Simulation summary

formula	space group	functional	theoretical band-gap energy [eV]	experiment
SnIn	C2/m	r2SCAN meta-GGA	0.00	SnIn (phase not stated): band gap = 0 eV (a metal, no gap)